Simulation summary

A C atom (bonded to 3 H and N; one of 6 alike) of intact adsorbed HfCp(NMe2)3 on pristine molybdenum (110) substrate (coverage 0.89 × 10¹⁴ cm⁻²) was studied in r2SCAN ΔSCF on r2SCAN+rVV10 geometries (remark: not checked against measurements; partly dissociated, with a bond stretched by over 18%), where its initial-state part of the C 1s shift (relative to C bonded to 3 H and N in gaseous HfCp(NMe2)3, after adding the adsorbate-free surface's work function) equals 1.35 eV.
ZnTe (F-43m) with Li on 3.12% of the Zn sites (5.6×10²⁰ cm⁻³) (periodic array of neutral dopants, at the undoped r2SCAN+rVV10 lattice, no spin-orbit coupling) was studied in LAK on r2SCAN geometries (remark: not checked against measurements), where its hole Fermi energy (Ev − EF) with the acceptors replaced by host atoms and their holes compensated by jellium equals 0.161 eV.
free-standing wz-GaN(0001) (bulk space group P6_3mc, thickness of 6 cation layers) (2×2 supercell, 2 Cl⁻ adsorbed on the positive surface and as many H⁺ on the negative surface per 35 Å² cell) was studied in r2SCAN+rVV10 (remark: not checked against measurements), where its average M–N_3c bond length on the negative polar face equals 1.86 Å, its mean Bader charge qB of nitrogen with 3 cation neighbours at the negatively polarised face equals -1.56 e, its average cation–NH bond length for 3-fold coordinated NH on the negative polar surface equals 1.95 Å and its mean Bader charge of μ_3-NH on the face at the negative end of the polarization equals -1.08 e.
gaseous Nb(iPr)F4 (name: tetrafluoro(isopropyl)niobium) was studied in G0W0@ωB97X-D3(BJ)//ωB97X-D3(BJ) (remark: not checked against measurements), where its binding energy of occupied level 1, counted from the highest, with levels of like energy grouped equals 10.4 eV, its binding energy of occupied level 2, counted from the highest, with levels of like energy grouped equals 13.0 eV, its binding energy of occupied level 3, counted from the highest, with levels of like energy grouped equals 14.2 eV, its binding energy of occupied level 4, counted from the highest, with levels of like energy grouped equals 14.6 eV, its binding energy of occupied level 5, counted from the highest, with levels of like energy grouped equals 14.7 eV and its binding energy of occupied level 6, counted from the highest, with levels of like energy grouped equals 14.7 eV.
Within HSE06, the Al-vacancy pair (Al(Y)–V(O)) in C-type yttrium oxide (charge +1, spin 1/2, on the Y site with 6 O at a mean 2.28 Å, about C1 symmetry, nucleus: Y with 5 O at 2.20 to 2.39 Å, 4.04 Å from the atom with the most spin) (remark: hardly checked against measurements for such a metal; the orbital term is left out, and may be large; the isotropic part lacks core polarization) is found to have an yttrium-89 principal hyperfine coupling closest to zero of -58.4 MHz, an intermediate-magnitude principal component of A(⁸⁹Y) of -58.9 MHz and an yttrium-89 principal hyperfine coupling of greatest magnitude of -74.7 MHz.
Within ωB97M-V/SMD//B3LYP-D4 with 12 explicit outer waters, Zr(C5H7O2)(OH)3(H2O) + C5H8O2 = Zr(C5H7O2)2(OH)2 + 2 H2O (aqueous) (ligand, in any protonation state: acetylacetonate) (remark: not checked against measurements, and ωB97M-V/SMD's mean absolute error on binding constants is 2.5 log units) is found to have a log_10 K (25 °C) of 3.4 and a standard reaction Gibbs energy at 25 °C of -19.2 kJ mol⁻¹.
An ordered monolayer of the amine C12H27N (R-NH2 → RNH2*, R = dodecyl) on pristine (111) facet of Rh (packing density 5.36 molecules/nm², 1 per supercell) was studied in optB88-vdW on rev-vdW-DF2 geometries (remark: not checked against measurements; noisy by about 0.05 eV), where its work function of the surface without the monolayer equals 5.47 eV.
Within RPBE on rescaled r2SCAN geometries, the As-O pair (As on Si's site and O off-centre on a vacant Ni site) in NiSi in Pnma (MnP type structure, 96-site supercell) (remark: not checked against measurements; may include binding to the vacancy beside O; only an order of magnitude, with no vibrational entropy) is found to have a log10 of the equilibrium association constant K = [XY]/([X][Y]) in dilute solution at 100 °C (pair and free-solute concentrations per host atom) of 6.8 and a log10 of the equilibrium association constant K = [XY]/([X][Y]) in dilute solution at 400 °C (pair and free-solute concentrations per host atom) of 3.9.
Within HSE06, Se on O's site in bixbyite In2O3 in Ia-3 (net spin 1 μB at charge +3 and 0 μB at charge +2, in a metastable form at charge +2) (remark: it has rearranged away from the named sites; one charge is never the lowest (negative U)) is found to have a charge-state transition level (+3/+2) referenced to the VBM of 1.11 eV and a charge-state transition level (+3/+2) under the CBM of 1.49 eV.
Within harmonic transition-state theory on r2SCAN+rVV10//rev-vdW-DF2, the reaction NiCp(NO)* → Ni(NO)* + (Cp)* on Ni-terminated δ-Ni2Si(100) (axes b < a < c) precovered with 2.9 N(CH3)2 per nm² (slab area 1.05 × 10⁻¹⁴ cm² per cell) (remark: the same calculation in rev-vdW-DF2 missed its lab check on clean surfaces' barriers; the layer rearranges into a higher form than its reference, and a lower one may exist; an adsorbate's ring lies on the surface, and has nearly left its metal; the barrier may be too high, as the path starts above the reactants' lowest state; a lower path, on which other bonds change too, may exist; may be too fast, as any rise to the separated fragments isn't counted) is found to have a log10 of the rate constant of the forward reaction in s⁻¹ at 200 °C of -1.3, a log10 of the rate constant of the forward reaction in s⁻¹ at 300 °C of 1.3 and a log10 of the rate constant of the forward reaction in s⁻¹ at 400 °C of 3.2.
Within PBEsol ΔSCF on r2SCAN geometries, the C-S pair (C(Si)–S(C)) in 4H-silicon carbide in P63mc (4H polytype, charge 0, on the C site with 4 Si at 1.88 to 1.90 Å and the Si site with 4 C at 1.88 to 1.89 Å, atom: C with 3 C at 1.62 Å, part of the defect) (remark: such values missed their lab check) is found to have a C 1s core-level shift with respect to the site-averaged pristine bulk value of 1.24 eV.
B on Si's site next to F on O's site in HfSiO4 in I41/amd (charge -1, spin 1/2, about Cs symmetry) was studied in HSE06 (remark: this charge is never the stable one), where its summed spin population Σρ(B) equals 0.41 electrons, its summed spin population Σρ(F) equals 0.00 electrons, its summed spin population Σρ(Hf) equals 0.10 electrons, its summed spin population Σρ(O) equals 0.33 electrons and its summed spin population Σρ(Si) equals 0.16 electrons.
The Si-vacancy pair (Si(Ga)–V(In)) in CuAu-I ordered InGaAs2 in P-4m2 ((001)-layered In/Ga ordering (the real material is mostly random), 0 charge state, C1 defect symmetry) was studied in RPBE at r2SCAN's lattice, where its mean Si–As distance over 4 neighbors of the defect Si atom in a 64-site cell with one k-point equals 2.427 Å.
A Na substitutional on Zn in zinc oxide (q = -1, C3v) was studied in r2SCAN, where its ⟨d(Na–O)⟩ over 4 O neighbors of the defect Na equals 2.178 Å and its total spin magnetic moment equals 0 μ_B.
cyclo[C(CCH2)CHCHCHCH] adsorbed on Co/Si-terminated CoSi2(110) was studied in rev-vdW-DF2, where its ΔZPE_ads equals 0.03 eV, its net Bader charge of the adsorbate equals -1.96 e, its Δφ on adsorption at 1.21 nm² per adsorbate equals -0.73 eV and its highest harmonic vibrational frequency of the adsorbate equals 3085 cm-1.
Within PBE0-D3(BJ)//ωB97X-D3(BJ), the vapor-phase ligand redistribution YCl3 + Al(N(CH3)2)3 → Y(N(CH3)2)Cl2 + Al(N(CH3)2)2Cl (remark: not checked against measurements) is found to have a ΔH of reaction at 298 K of 20.8 kJ mol⁻¹.